Q: What does DFT-r2SCAN give for a Cu dopant on a Pd site (Cu_Pd) (site 2 of 2) in Na2Pd3O4 (space group Immm) (sublattice concentration 1/12)?
A: The substitution energy is -0.2 eV.